First-principles data

Na2Si2O5 with an amorphous structure, reaction Si-O + H2O → Si-OH + H-O of one molecule with one Si-O bond, at a single typical bond 1.56 Å long, where the attacked silicon has 4 Si–O bonds and the leaving oxygen has 1 O–Si and 3 O–Na bonds, the reacting one at 112°, 113° and 144° to the others by transition-state theory on r2SCAN+rVV10 (remark: not checked against measurements; a learned potential made the glass; other bonds change too; may be several orders of magnitude too high; the search is unsure in glasses with a metal; the attacked bond doesn't fully break; includes a lasting rearrangement of the glass; no tunnelling or back reaction) -> log10 of the reaction rate per bond in s⁻¹ at 25 °C, in equilibrium with the gas at 1 bar -12.3